Simulation summary

Formula & System & Method & Remark & ΔE_ads (negative means binding) [eV] \\
\hline
AsH3 adsorbed on α-cristobalite SiO2(101) with 4.9 Si-CH3 per nm² & coverage 0.61 per nm², intact & ωB97M-V//r2SCAN+rVV10 & not checked against measurements & -0.20 \\